Simulation summary

Calculations on Sr4PtAu (space group P4/mmm) with DFT (r2SCAN) yield a Pt 5d orbital occupancy per atom of 9.6, a DOS-weighted average of E − EF over occupied Pt 5d states of -3.05 eV, an Au 5d orbital occupancy per atom of 9.9 and a DOS-weighted average of E − EF over occupied Au 5d states of -4.96 eV. Calculations on Lu4Hf3O12 (space group P-1) with DFT (r2SCAN) yield a Lu 5d orbital occupancy per atom of 1.2, an occupied Lu 5d band centre relative to the VBM of -2.79 eV, a Lu 4f orbital occupancy per atom of 14, an occupied Lu 4f band centre relative to the VBM of -1.52 eV, a Hf 5d orbital occupancy per atom of 1.7 and an occupied Hf 5d band centre relative to the VBM of -3.22 eV. With r2SCAN+rVV10, we obtain for C10H16N4O8P2 (space group P-1) an O 2p orbital occupancy per atom of 5.0, an occupied O 2p band centre relative to the VBM of -4.18 eV, a N 2p orbital occupancy per atom of 3.6 and an occupied N 2p band centre relative to the VBM of -6.28 eV. Calculations on Ho3CuGeS7 (space group P63) with DFT (r2SCAN) yield a Ho 5d orbital occupancy per atom of 1.8, a Cu 3d orbital occupancy per atom of 9.7, an occupied Cu 3d band centre relative to the VBM of -1.81 eV, a Ge 4s orbital occupancy per atom of 1.2, an occupied Ge 4s band centre relative to the VBM of -10.41 eV and a Ge 4p orbital occupancy per atom of 2.2. Calculations on NiInHfTe3 (space group P21/m) with r2SCAN+rVV10 yield a Te 5s orbital occupancy per atom of 1.7, a DOS-weighted average of E − EF over occupied Te 5s states of -11.64 eV, a Te 5p orbital occupancy per atom of 4.4 and a DOS-weighted average of E − EF over occupied Te 5p states of -3.29 eV. With DFT (r2SCAN), we obtain for BaCuGa (space group P213) a Ga 4p orbital occupancy per atom of 2.9 and a DOS-weighted average of E − EF over occupied Ga 4p states of -1.70 eV. With DFT (r2SCAN), we obtain for Hf2Rh5Sb (space group Pbam) a Hf 5d orbital occupancy per atom of 2.8, a DOS-weighted average of E − EF over occupied Hf 5d states of -3.45 eV, a Rh 4d orbital occupancy per atom of 8.4, a DOS-weighted average of E − EF over occupied Rh 4d states of -2.91 eV, a Sb 5s orbital occupancy per atom of 1.4 and a DOS-weighted average of E − EF over occupied Sb 5s states of -11.25 eV. With DFT (r2SCAN), we obtain for Ta4NiGa (space group I422) a Ta 5d orbital occupancy per atom of 4.0, a DOS-weighted average of E − EF over occupied Ta 5d states of -2.01 eV, a Ni 3d orbital occupancy per atom of 8.7, a DOS-weighted average of E − EF over occupied Ni 3d states of -2.52 eV, a Ga 4s orbital occupancy per atom of 1.1 and a DOS-weighted average of E − EF over occupied Ga 4s states of -7.63 eV. Calculations on Nb14RuPd (space group Cmmm) with DFT (r2SCAN) yield a Nb 4d orbital occupancy per atom of 4.2, a DOS-weighted average of E − EF over occupied Nb 4d states of -1.84 eV, a Ru 4d orbital occupancy per atom of 7.2, a DOS-weighted average of E − EF over occupied Ru 4d states of -2.79 eV, a Pd 4d orbital occupancy per atom of 9.1 and a DOS-weighted average of E − EF over occupied Pd 4d states of -4.12 eV. With r2SCAN+rVV10, we obtain for Rb3Y2SbTe6 (space group C2/m) a Te 5s orbital occupancy per atom of 1.8, an occupied Te 5s band centre relative to the VBM of -10.11 eV, a Te 5p orbital occupancy per atom of 4.8 and an occupied Te 5p band centre relative to the VBM of -1.55 eV. With r2SCAN+rVV10, we obtain for CsNaMg2As2 (space group P4mm) a Cs 5p orbital occupancy per atom of 6.0, an occupied Cs 5p band centre relative to the VBM of -8.99 eV, an As 4s orbital occupancy per atom of 1.8, an occupied As 4s band centre relative to the VBM of -9.61 eV, an As 4p orbital occupancy per atom of 4.9 and an occupied As 4p band centre relative to the VBM of -1.41 eV. With DFT (r2SCAN), we obtain for NaSr3NbO6 (space group R-3c) a Nb 4d orbital occupancy per atom of 2.6, an occupied Nb 4d band centre relative to the VBM of -3.05 eV, an O 2p orbital occupancy per atom of 5.2 and an occupied O 2p band centre relative to the VBM of -1.44 eV. With r2SCAN+U+rVV10, we obtain for (O2)Mn2F9 (space group C2/c) a Mn 3d orbital occupancy per atom of 4.6, an occupied Mn 3d band centre relative to the VBM of -3.54 eV, an O 2p orbital occupancy per atom of 3.3, an occupied O 2p band centre relative to the VBM of -6.75 eV, a F 2p orbital occupancy per atom of 5.5 and an occupied F 2p band centre relative to the VBM of -2.19 eV. Calculations on HfNb2Au (space group P4mm) with DFT (r2SCAN) yield a Hf 5d orbital occupancy per atom of 3.0, a DOS-weighted average of E − EF over occupied Hf 5d states of -2.04 eV, a Nb 4d orbital occupancy per atom of 4.3, a DOS-weighted average of E − EF over occupied Nb 4d states of -1.68 eV, an Au 5d orbital occupancy per atom of 9.5 and a DOS-weighted average of E − EF over occupied Au 5d states of -5.39 eV. With r2SCAN+rVV10, we obtain for Na4Ag3Br8 (space group C2/m) an Ag 4d orbital occupancy per atom of 9.8, a DOS-weighted average of E − EF over occupied Ag 4d states of -2.70 eV, a Br 4p orbital occupancy per atom of 5.6 and a DOS-weighted average of E − EF over occupied Br 4p states of -2.12 eV. With DFT (r2SCAN), we obtain for LaCuGa5 (space group P4/mmm) a La 5d orbital occupancy per atom of 2.6, a DOS-weighted average of E − EF over occupied La 5d states of -2.91 eV, a La 4f orbital occupancy per atom of 0.2, a DOS-weighted average of E − EF over occupied La 4f states of -1.41 eV, a Cu 3d orbital occupancy per atom of 9.6 and a DOS-weighted average of E − EF over occupied Cu 3d states of -3.93 eV. Calculations on SrPdZrTe3 (space group P21/m) with r2SCAN+rVV10 yield a Pd 4d orbital occupancy per atom of 9.4, a DOS-weighted average of E − EF over occupied Pd 4d states of -2.85 eV, a Zr 4d orbital occupancy per atom of 2.9, a DOS-weighted average of E − EF over occupied Zr 4d states of -3.09 eV, a Te 5s orbital occupancy per atom of 1.8 and a DOS-weighted average of E − EF over occupied Te 5s states of -11.75 eV. Calculations on Li2CoI4 (space group I-42m) with r2SCAN+U+rVV10 yield a Co 3d orbital occupancy per atom of 7.4, an occupied Co 3d band centre relative to the VBM of -3.59 eV, an I 5p orbital occupancy per atom of 5.6 and an occupied I 5p band centre relative to the VBM of -1.30 eV. With r2SCAN+rVV10, we obtain for GeBrF (space group P21/m) a F 2p orbital occupancy per atom of 5.6 and an occupied F 2p band centre relative to the VBM of -5.07 eV. With r2SCAN+rVV10, we obtain for KLiSr2I6 (space group R3) a K 3p orbital occupancy per atom of 6.0, an occupied K 3p band centre relative to the VBM of -12.40 eV, an I 5p orbital occupancy per atom of 5.7 and an occupied I 5p band centre relative to the VBM of -0.92 eV. With DFT (r2SCAN), we obtain for La2Mg4RuAg (space group Amm2) an Ag 4d orbital occupancy per atom of 9.8 and a DOS-weighted average of E − EF over occupied Ag 4d states of -5.49 eV. With DFT (r2SCAN), we obtain for La5Ru2Au2 (space group Cmce) an Au 5d orbital occupancy per atom of 9.6 and a DOS-weighted average of E − EF over occupied Au 5d states of -4.97 eV. Calculations on KPaUO6 (space group Imma) with DFT (r2SCAN) yield a U 6d orbital occupancy per atom of 1.6, an occupied U 6d band centre relative to the VBM of -3.05 eV, a U 5f orbital occupancy per atom of 2.4, an occupied U 5f band centre relative to the VBM of -1.80 eV, an O 2p orbital occupancy per atom of 4.6 and an occupied O 2p band centre relative to the VBM of -1.92 eV. With DFT (r2SCAN), we obtain for Cs3SbF8 (space group P63mc) a F 2p orbital occupancy per atom of 5.7 and an occupied F 2p band centre relative to the VBM of -2.97 eV.